First-principles data

Calculations on the Sc-Ru-Ir compound Sc4RuIr2 (R-3m) with r2SCAN yield a zz component of the Ir electric-field-gradient tensor in its principal axis system of -0.72 ×10²¹ V/m² and an Ir quadrupolar asymmetry parameter η_Q of 0.00.
With r2SCAN+rVV10 with HSE06 band edges, we obtain for O vacancy in Se2O5 (P21/c) (site 4e at 0.21 0.61 0.88) (remark: From another starting structure this defect rearranged the whole cell, so a lower form exists, its energies are upper limits, and its levels may be wrong) a charge-state transition level (0/2+) referenced to the VBM of 0.90 eV and a charge-state transition level (0/2+) under the CBM of 3.78 eV.
With r2SCAN with spin–orbit coupling, we obtain for Ta3FeRu4 (Pmmm) a Fe orbital moment for magnetization along the b axis of 0.065 μB.
Calculations on Cs3Na2ZnF9 (cesium sodium zinc fluoride) (P-3m1) with r2SCAN yield a spin-wave stiffness of 257 meV Å² and an exchange constant A of 0.81 pJ/m.
Calculations on electron transport in Pd2As (palladium arsenide) (Cmc21) with HSE06 with spin–orbit coupling yield an absolute Seebeck coefficient S(T = 300 K) at doping level N = 1e+18 cm⁻³ of -5 μV/K and an absolute Seebeck coefficient S(T = 300 K) at doping level N = 1e+19 cm⁻³ of -5 μV/K.
With r2SCAN with spin–orbit coupling, we obtain for the Fe-Ni-Ir compound Fe3Ni3Ir2 (Immm) an Ir orbital moment for magnetization along the b axis of 0.018 μB.
With r2SCAN, we obtain for Rb2U3IrO12 (R-3m) an unsigned on-site spin magnetic moment (Ir, w/ SOC) of 0.09 μB.
Calculations on Nb_W in CuInW2O8 (copper indium tungsten oxide) (C2/c) (at the defect's most favorable μ limit) with r2SCAN with HSE06 band edges yield a defect formation energy at the valence band maximum (q = 0) of 0.71 eV and a defect formation energy at the valence band maximum (q = -1) of 0.80 eV.
With r2SCAN with spin–orbit coupling, we obtain for the Co-Pd-Pt compound CoPd9Pt2 (P4/mmm) a magnetocrystalline anisotropy K of -1.29 MJ/m³ and an E_MCA of -1.4 meV per magnetic atom.
Calculations on the 197Au Mössbauer spectrum of CaAgAu2Al2 (P-3m1) with r2SCAN yield an Au quadrupole splitting of 1.29 mm/s, a zz component of the Au electric-field-gradient tensor in its principal axis system of 12.1 ×10²¹ V/m² and an Au quadrupolar asymmetry parameter η_Q of 0.00.
With r2SCAN+rVV10, we obtain for Ca4SiN (Cmcm) an occupation n_3p per Si atom of 4.3, a Si 3p-band center vs. VBM (occupied states) of -1.21 eV, an occupation n_2p per N atom of 4.9 and a N 2p-band center vs. VBM (occupied states) of -2.30 eV.
With r2SCAN, we obtain for the 189Os nuclear gamma resonance (NGR) spectrum of Os-Be compound OsBe3 (I4/mmm) an Os isomer shift relative to a ¹⁸⁹Ir source of -0.20 mm/s, a nuclear quadrupole coupling constant of osmium of -38.27 mm/s, a zz component of the Os electric-field-gradient tensor in its principal axis system of -53.7 ×10²¹ V/m² and an Os quadrupolar asymmetry parameter η_Q of 0.00.
With r2SCAN, we obtain for neutral V_Zr in C15 ZrMo2 (in the zirconium-rich limit) (remark: ends as Mo on Zr's site beside a vacancy of Mo) a ΔE_f of 4.90 eV.
With r2SCAN+rVV10, we obtain for amorphous Se79Sb21 a ρ of 4.636 g/cm³, a ⟨CN⟩ of 2.239, a mean bond distance of 2.509 Å and a formation energy E_f of -0.046 eV/atom.
Calculations on the RhTe2/Bi2Se3 monolayer contact with r2SCAN+rVV10 yield a vacuum level shift on adding the 2D layer of -0.111 eV.
With GW (G0W0 from r2SCAN), we obtain for full-Heusler Fe2TaAl a calculated band-gap energy of 0.64 eV.